crystal; system; theory; remark; free energy of activation ΔG_act (25 °C, max. rise from reactants or any prior minimum) [kJ/mol]; log10 of the Eyring rate constant per bond (s⁻¹) at 25 °C and 1 M etchant
Ta–O bond cleavage in TaO(OH)2-OTaO(OH)2 (a cluster model of Ta2O5) by aqueous NH2OH attacking through its O atom; 3 further explicit waters, etchant at 1 mol/L, a path on which the metal first binds the new group; PBE0-D3(BJ)/SMD//B3LYP-D4; "this method missed its lab check; the metal has fewer neighbors than in many solids, so may react far more easily than its film; the metal may hold too few waters; ωB97M-V's barriers on metals are below measured ones; forms with a further bridge, which can be much lower, were left out"; 56.6; 2.9